Computed values

According to r²SCAN, GaP3O9 (P21/c) (at 600 K) has a median free path (heat carriers) of 4.3 nm and a median lifetime (heat carriers) of 1.9 ps.
According to r²SCAN, Ga1 H2 Rb1 (Pnma, orthorhombic) (at T = 300 K) has a median free path (heat carriers) of 9.5 nm.